First-principles data

- the reaction CH3OH* → CH2OH* + H* on Ru(0001) precovered with 1.3 (Cp) per nm², 1.59 nm² cell: r²SCAN+rVV10//rev-vdW-DF2 (remark: the same calculation in rev-vdW-DF2 missed its lab check on clean surfaces' barriers; the clean surface's cell may differ in width) energy of the transition state less that on the clean surface, both relative to the gas 0.12 eV